Computed values

Ni5PdFe4 (110) surface (space group Pmmm), 8.2 Å thick film; DFT (PBEsol); work function φ: 5.0 eV
SrInN, (100) film, about 10 Å thick (on the ordered crystal's own axes); DFT (PBEsol); work function φ: 3.0 eV
Sn2ZnAg6 (110) surface (space group Immm), 11.4 Å thick film; TM; work function φ: 4.4 eV
Nb6CN2 (10-10) surface (space group P-31m), 18.4 Å thick film; vdW-DF3-opt2; work function φ: 3.9 eV
Cu8Au, thin film exposing the (101) face, film thickness ~10 Å, {311}-oriented with respect to the parent cubic axes, Mn in place of the outermost Cu; hybrid DFT (HSE06); work function φ: 3.6 eV
ReMoS4 (space group C2/m), atomically thin sheet, 2 ML; r2SCAN+D3(BJ); work function φ: 6.0 eV
Y4BiTe3 (space group I4/mmm), (100) surface, 15.3 Å film; DFT (PBEsol); work function φ: 3.2 eV
Ga6Au3Sr2 (10-10) surface (space group P-62m), 20.3 Å thick film; HISS; work function φ: 3.5 eV
Y6AuAg5 (space group P2/m), (001) surface, 22.8 Å film; BEEF-vdW; work function φ: 3.5 eV
D019 PtCo3 (0001) surface (space group P63/mmc), 4.1 Å thick film; DFT (r2SCAN); work function φ: 5.0 eV
CaMg5Ga2 (space group Immm), (010) surface, 12.6 Å film; BEEF-vdW; work function φ: 3.4 eV
Ga2Ba3Ge2 (010) surface (space group Immm), 12.4 Å thick film; hybrid DFT (HSE06); work function φ: 3.2 eV